Computed values

At the PBEsol+D3(BJ) level, Sn4Se4S (Cm) (remark: doubtful: it includes the strain energy of another functional's geometry) shows a mixing enthalpy with respect to I4/m Sn4S5 and I4/m Sn4Se5 of 4.469 meV atom⁻¹.